| Compound | Symmetry | Case | Functional | Remark | Surface energy [J/m²] |
|---|---|---|---|---|---|
| Te2GeO6 (010) surface | P21/c, #14 | film 10.3 angstroms in thickness | DFT-r2SCAN | doubtful: it includes the strain energy of another functional's geometry | 1.0 |